Computed values

Within r2SCAN+rVV10 with HSE06 band edges, the 2D heterostructure BiOBr/Bi₂Te₃ is found to have a conduction-band edge of BiOBr above that of Bi₂Te₃ of 0.217 eV.

the 2D heterostructure BiClTe/MgPSe₃ was studied in r2SCAN+rVV10 with HSE06 band edges, where its conduction-band edge of BiClTe above that of MgPSe₃ equals -0.972 eV.

the 2D heterostructure PbI₂/SnS was studied in r2SCAN+rVV10 with HSE06 band edges, where its conduction-band edge of PbI₂ above that of SnS equals -1.375 eV.

the 2D heterostructure BiBrTe/MoSi₂N₄ was studied in r2SCAN+rVV10 with HSE06 band edges, where its conduction-band edge of BiBrTe above that of MoSi₂N₄ equals -1.009 eV.

the 2D heterostructure GeBi₂Te₄/WSi₂N₄ was studied in r2SCAN+rVV10 with HSE06 band edges, where its conduction-band edge of GeBi₂Te₄ above that of WSi₂N₄ equals -1.791 eV.

Within r2SCAN+rVV10 with HSE06 band edges, the 2D heterostructure InSe/BiITe is found to have a conduction-band edge of InSe above that of BiITe of 0.688 eV.

Within r2SCAN+rVV10 with HSE06 band edges, the 2D heterostructure BiClTe/phosphorene is found to have a conduction-band edge of BiClTe above that of phosphorene of -0.727 eV.

the 2D heterostructure BiClTe/GaSe was studied in r2SCAN+rVV10 with HSE06 band edges, where its conduction-band edge of BiClTe above that of GaSe equals -1.177 eV.

Within r2SCAN+rVV10 with HSE06 band edges, the 2D heterostructure BiOBr/BiTeCl is found to have a conduction-band edge of BiOBr above that of BiTeCl of 0.955 eV.

Within r2SCAN+rVV10 with HSE06 band edges, the 2D heterostructure Bi₂Te₃/Sb₂Te₃ (remark: unreliable, as it has next to no gap) is found to have a conduction-band edge of Bi₂Te₃ above that of Sb₂Te₃ of -0.664 eV.

Within r2SCAN+rVV10 with HSE06 band edges, the 2D heterostructure ZrNBr/BiClTe is found to have a conduction-band edge of ZrNBr above that of BiClTe of 0.099 eV.

Bi2Te2Se on HfNI was studied in r2SCAN+rVV10 with HSE06 band edges (remark: unreliable, as it has next to no gap), where its conduction-band edge of Bi₂Te₂Se above that of HfNI equals -1.199 eV.

the 2D heterostructure CdPSe₃/BiTeBr was studied in r2SCAN+rVV10 with HSE06 band edges, where its conduction-band edge of CdPSe₃ above that of BiTeBr equals 1.826 eV.

the 2D heterostructure BiTeBr/In2Se3-down was studied in r2SCAN+rVV10 with HSE06 band edges (remark: unreliable, as it has next to no gap), where its conduction-band edge of BiTeBr above that of In₂Se₃-down equals -1.686 eV.

MoSe2 on BiTeBr was studied in r2SCAN+rVV10 with HSE06 band edges (remark: unreliable, as it has next to no gap), where its conduction-band edge of MoSe₂ above that of BiTeBr equals 1.818 eV.

Within r2SCAN+rVV10 with HSE06 band edges, the 2D heterostructure InSe/PbI₂ is found to have a conduction-band edge of InSe above that of PbI₂ of 0.263 eV.